vacancy-ordered double perovskite Rb2HfBr6 [Fm-3m] was studied in DD-r²SCANH with spin-orbit coupling, where its lowest direct band-to-band transition energy minus band gap in DD-r2SCANH equals 0.00 eV. NbWB2 [Amm2] was studied in r2SCAN, where its calculated VBM–CBM gap equals 0.0 eV.